According to r2SCAN+rVV10, Ni4Zn3Al (I4/mmm, No. 139) (at a pressure of 2.5 GPa) has a volume per atom of 11 Å³ per atom.

At the r²SCAN level, Pd2InAl (Fm-3m) shows a volume per atom of 16 Å³ per atom.

At the HISS level, Hg4RhNi (I4/mmm, No. 139) shows a volume per atom of 20 Å³ per atom.

At the MACE-MPA-0 (machine-learned potential) level, Na3Ag3Sb2 (R-3m, No. 166) (-1% strain applied along the [0001] axis) shows a volume per atom of 27 Å³ per atom.